We ran MACE-MPA-0 (machine-learned potential) on Bi3NiCo2La9 (#164) and found that its modulus of rigidity (Hill average) is 14.67 GPa, its Hill Young's modulus E_H is 39.19 GPa, its maximum zone-centre phonon frequency ω_max of the modelled cell is 154.0 cm⁻¹, its ΔE_mix vs. Pm-3m La3CoBi and Pm-3m La3NiBi is -2.171 meV/atom, its VRH Poisson's ratio is 0.336 and its polycrystalline longitudinal elastic wave velocity v_l is 2.803 km/s.
When KHBr2 (#140) is calculated with WC, the modulus of rigidity (Hill average) is 7.54 GPa, the Hill Young's modulus E_H is 19.09 GPa, the second-order elastic constant C11 is 27.45 GPa, the second-order elastic constant C12 is 14.37 GPa, the second-order elastic constant C13 is 6.89 GPa and the second-order elastic constant C33 is 17.43 GPa.
We ran PET-OMat-S (machine-learned potential) on Ag7Au2 (#162) and found that its modulus of rigidity (Hill average) is 21.64 GPa, its Hill Young's modulus E_H is 60.38 GPa, its second-order elastic constant C11 is 131.8 GPa, its second-order elastic constant C12 is 81.92 GPa, its second-order elastic constant C13 is 74.00 GPa and its second-order elastic constant C33 is 142.5 GPa.
When Nb2TiGe2 (P4/mbm) is calculated with SevenNet-0 (machine-learned potential), the modulus of rigidity (Hill average) is 40.44 GPa, the Hill Young's modulus E_H is 111.7 GPa, the second-order elastic constant C11 is 214.9 GPa, the second-order elastic constant C12 is 127.6 GPa, the second-order elastic constant C13 is 133.8 GPa and the second-order elastic constant C33 is 195.8 GPa.
When ordered TaW0.5Mo0.5 (#99) is calculated with PET-OMAD-S (machine-learned potential), the modulus of rigidity (Hill average) is 72.44 GPa, the Hill Young's modulus E_H is 196.0 GPa, the second-order elastic constant C11 is 340.7 GPa, the second-order elastic constant C12 is 170.1 GPa, the second-order elastic constant C13 is 164.5 GPa and the second-order elastic constant C33 is 315.0 GPa.
We ran PET-OMAD-S (machine-learned potential) on NiSrBaSbO6 (#216) and found that its modulus of rigidity (Hill average) is 85.05 GPa, its Hill Young's modulus E_H is 214.5 GPa, its maximum zone-centre phonon frequency ω_max of the modelled cell is 627.1 cm⁻¹, its VRH Poisson's ratio is 0.261, its polycrystalline longitudinal elastic wave velocity v_l is 6.264 km/s and its transverse acoustic velocity v_T in polycrystalline form is 3.562 km/s.
We ran PBEsol on Cs2PbBr4 (C2/m) and found that its modulus of rigidity (Hill average) is 8.07 GPa, its Hill Young's modulus E_H is 20.68 GPa, its VRH Poisson's ratio is 0.281, its polycrystalline longitudinal elastic wave velocity v_l is 2.331 km/s and its transverse acoustic velocity v_T in polycrystalline form is 1.286 km/s.
We ran PBEsol on TlMgO6I (#149) and found that its modulus of rigidity (Hill average) is 48.46 GPa, its Hill Young's modulus E_H is 128.3 GPa, its second-order elastic constant C11 is 216.1 GPa, its second-order elastic constant C12 is 98.77 GPa, its second-order elastic constant C13 is 78.90 GPa and its second-order elastic constant C33 is 161.3 GPa.
When ordered Hf0.5Zr0.5N (#187) is calculated with MACE-MPA-0 (machine-learned potential), the modulus of rigidity (Hill average) is 150.2 GPa, the Hill Young's modulus E_H is 375.1 GPa, the second-order elastic constant C11 is 462.8 GPa, the second-order elastic constant C12 is 139.0 GPa, the second-order elastic constant C13 is 131.9 GPa and the second-order elastic constant C33 is 507.3 GPa.
When Y3Sc2 (R-3m) is calculated with PET-OMat-S (machine-learned potential), the modulus of rigidity (Hill average) is 18.39 GPa, the Hill Young's modulus E_H is 47.75 GPa, the second-order elastic constant C11 is 70.19 GPa, the second-order elastic constant C12 is 27.80 GPa, the second-order elastic constant C13 is 21.21 GPa and the second-order elastic constant C33 is 74.56 GPa.
We ran PET-MAD-S 1.6 (machine-learned potential) on IrCaP (#198) and found that its modulus of rigidity (Hill average) is 23.12 GPa, its Hill Young's modulus E_H is 64.80 GPa, its second-order elastic constant C11 is 126.1 GPa, its second-order elastic constant C12 is 101.7 GPa, its second-order elastic constant C44 is 35.39 GPa and its VRH Poisson's ratio is 0.402.
We ran MEAM (force field) on Ni3CoFe (#8) and found that its modulus of rigidity (Hill average) is 83.43 GPa, its Hill Young's modulus E_H is 218.6 GPa, its maximum zone-centre phonon frequency ω_max of the modelled cell is 289.8 cm⁻¹, its ΔE_mix vs. C2/m Fe2Ni3 and C2/m Co2Ni3 is -7.806 meV/atom, its VRH Poisson's ratio is 0.310 and its polycrystalline longitudinal elastic wave velocity v_l is 5.934 km/s.
When Pd3RuSiGe3 (#6) is calculated with PET-MAD-S 1.6 (machine-learned potential), the modulus of rigidity (Hill average) is 42.85 GPa, the Hill Young's modulus E_H is 115.4 GPa, the maximum zone-centre phonon frequency ω_max of the modelled cell is 357.6 cm⁻¹, the ΔE_mix vs. Pm RuPd3Ge4 and Pm RuPd3Si4 is 14.96 meV/atom, the VRH Poisson's ratio is 0.346 and the polycrystalline longitudinal elastic wave velocity v_l is 4.508 km/s.
When In2CdGeAs4 (#121) is calculated with MACE-MPA-0+D3(BJ) (machine-learned potential), the modulus of rigidity (Hill average) is 19.82 GPa, the Hill Young's modulus E_H is 53.48 GPa, the second-order elastic constant C11 is 77.80 GPa, the second-order elastic constant C12 is 53.32 GPa, the second-order elastic constant C13 is 51.26 GPa and the second-order elastic constant C33 is 66.14 GPa.
We ran r²SCAN on AlGaMgSeS2Te (#1) and found that its modulus of rigidity (Hill average) is 21.47 GPa, its Hill Young's modulus E_H is 54.66 GPa, its ΔE_mix vs. P1 MgGaAlSe3Te and P1 MgGaAlS3Te is 2.078 meV/atom, its VRH Poisson's ratio is 0.273, its polycrystalline longitudinal elastic wave velocity v_l is 4.343 km/s and its transverse acoustic velocity v_T in polycrystalline form is 2.428 km/s.
We ran PET-OMAD-S (machine-learned potential) on Pd3AsSe (#12) and found that its modulus of rigidity (Hill average) is 27.18 GPa, its Hill Young's modulus E_H is 74.79 GPa, its VRH Poisson's ratio is 0.376, its polycrystalline longitudinal elastic wave velocity v_l is 3.904 km/s, its transverse acoustic velocity v_T in polycrystalline form is 1.740 km/s and its Debye temperature from elastic constants is 225.1 K.